Computed values

When the (110) surface of Ti2FeIr [Fm-3m] (8.5 Å film) is calculated with rMS-RPBEl, the net magnetic moment is 0.10 μB per atom.
When the TiPt(010) surface [#62] (8.9 Å thin film) is calculated with rMS-RPBEl, the density of states within about 0.2 eV of the Fermi level is 1.162 states/eV per atom.
We ran DFT-PBEsol on Ga$_{\mathrm{B}}$ (site 2 of 2) in LiZnBO$_3$ [#2] (1 out of 8) (remark: doubtful: the cell isn't fully relaxed) and found that its substitution energy is 2.75 eV.
When the MoCoGa(110) surface [#107] (13.7 Å thin film) is calculated with DFT-HSE06, the net magnetic moment is 0.55 μB per atom.
We ran r²SCAN+SOC on a neutral Te-on-Ti antisite in Ti3Te [Pm-3n] (32-atom cell, Ti-rich) and found that its formation energy is 2.10 eV.
We ran DFT-PBEsol on Mo$_{\mathrm{V}}$ in MgVO$_3$ [#63] (1 out of 6) and found that its net spin moment of the cell is 5 μB and its largest spin moment on one atom is 0.761 μB.
When fcc neptunium dihydride is calculated with DFT-r2SCAN (remark: not the ground state), the volume is 12.1 Å³ per atom.
We ran rVV10 on an atomically thin sheet of CuSO$_4$ (copper(II) sulfate) [#11] (3-layer slab) (remark: not the ground state) and found that its calculated band gap is 0.37 eV.
When Sc$_{\mathrm{Ta}}$ (14-fold site) in Ta$_8$V [#139] (1 out of 24) is calculated with DFT-HSE06 (remark: doubtful: it includes the strain energy of another functional's geometry), the substitution energy is 0.73 eV.
We ran DFT-r2SCAN on Li$_{\mathrm{Pd}}$ (site 2 of 2) in Pd$_2$NiAg$_3$Sn$_2$ [#6] (1 out of 8) and found that its substitution energy is -0.20 eV.
We ran DFT-HSE06 on Y$_3$PdAg$_2$ [#123] and found that its calculated band gap is 0.00 eV.
When the (10-10) surface of Y3NiAl3Ge2 [P-62m] (6.0 Å film) is calculated with HSE12s, the work function is 3.39 eV.
When a (001) slab of InP (indium(III) phosphide) [#136] (10.4 Å thin film) is calculated with WC, the calculated band gap is 0.67 eV. Experiment gives InP (phase not stated) a band gap of 1.35 eV (direct, unstrained).
When the BaMn$_3$As$_3$(0001) surface [#176] (8.2 Å thin film) is calculated with DFT-PBEsol, the net magnetic moment is 0.11 μB per atom.
We ran r²SCAN+D3(BJ) on an atomically thin sheet of HfZr$_2$S$_3$Se$_3$ [#8] (2-layer slab) and found that its mean distance to the nearest neighbour is 2.590 Å, its height between the outermost atoms is 9.067 Å and its mean spacing of the layers is 6.052 Å.
We ran SevenNet-l3i5 (machine-learned potential) on the (11-20) surface of InSnSb [P3m1] (4.3 Å film) and found that its surface energy is 0.25 J/m².
When a (11$\bar{2}$0)-oriented film of SrIn$_2$SnO$_6$ (≈11-Å-thick layer with the outermost O substituted by Se, indices in the ordered crystal's lattice basis) is calculated with WC, the ionization potential is 6.21 eV.
We ran SCAN on CoPd$_2$Se$_4$ [#12] (remark: doubtful: it includes the strain energy of another functional's geometry) and found that its energy of mixing from Pd3Se4 and Co3Se4 in the C2/m structure is 53.12 meV/atom.
We ran HISS+SOC on the Zn$_5$S$_2$SeTe$_2$(11$\bar{2}$0) surface [#160] (4.0 Å thin film) and found that its electron affinity is 2.63 eV.
We ran DFT-HSE06 on Ru$_{\mathrm{Zn}}$ in Ba$_2$ZnO$_3$ [#15] (1 out of 4) and found that its lattice constant a is 5.773 Å, its lattice constant b is 11.49 Å, its lattice constant c is 12.70 Å, its mean distance from the doped site to its 4 nearest neighbours is 2.051 Å and its change in volume per atom is 0.316 %.
When the GaAl$_2$As$_3$(100) surface [#31] (10.0 Å thin film) is calculated with DFT-r2SCAN, the electron affinity is 4.34 eV.
When neutral H$_{\mathrm{i}}$ in Mn$_2$O$_3$ (manganese sesquioxide) [#206] (supercell of 40 atoms) is calculated with DFT-PBEsol, the net spin moment of the cell is 63 μB and the largest spin moment on one atom is 3.437 μB.
When Cr$_{\mathrm{Nb}}$ in rhombohedral LN [#161] (1 out of 8) is calculated with DFT-HSE06 (remark: doubtful), the calculated widest gap near the Fermi level is 2.226 eV. In experiments on undoped LiNbO3 (trigonal, R3c), the band gap is 4.2 eV (single crystal).
When CuInW$_2$O$_8$ [#3] is calculated with MS1, the calculated widest gap near the Fermi level is 0.775 eV and the calculated gap between filled and empty levels is 0.775 eV.
When Ga substituting for As in Zr6FeAs2 [P31m] (1 in 6) is calculated with r²SCAN+rVV10, the density of states within about 0.4 eV of the Fermi level is 0.918 states/eV per atom.
We ran DFT-PBEsol on neutral V$_{\mathrm{Sr}}$ in Sr$_2$Au$_4$AlSn$_3$ [#115] (supercell of 30 atoms) and found that its density of states within about 0.4 eV of the Fermi level is 0.430 states/eV per atom.
We ran DFT-HSE06 on N substituting for O (next to 2 Sb and 1 Sc) in ScSbO4 [C2/c] (1 in 16) and found that its calculated widest gap near the Fermi level is 2.925 eV, its calculated gap between filled and empty levels is 2.925 eV, its net spin moment of the cell is 1 μB and its largest spin moment on one atom is 0.730 μB.
When the (110) surface of HfFePtAl [F-43m] (8.7 Å film) is calculated with mBEEF (remark: doubtful: it includes the strain energy of another functional's geometry), the surface energy is 1.94 J/m².
We ran DFT-PBEsol on the (110) surface of MoMnIrSi [F-43m] (6.3 Å film) (remark: doubtful) and found that its surface energy is 2.58 J/m².
We ran DFT-PBEsol on Mg$_5$Sn$_2$ [#72] and found that its density of states within about 0.4 eV of the Fermi level is 0.383 states/eV per atom, its shear modulus (Hill average) is 12.01 GPa, its Young's modulus (Hill average) is 33.02 GPa, its Poisson's ratio (Hill average) is 0.375, its longitudinal speed of sound in a polycrystal is 4.022 km/s and its transverse speed of sound in a polycrystal is 1.801 km/s.
When an atomically thin sheet of NbSe$_5$ [#63] (3-layer slab) is calculated with HISS (remark: doubtful), the work function is 4.44 eV.
We ran DFT-r2SCAN on neutral V$_{\mathrm{Sn}}$ in SnSi$_5$C$_6$ [#25] (supercell of 48 atoms) and found that its net spin moment of the cell is 2 μB and its largest spin moment on one atom is 0.495 μB.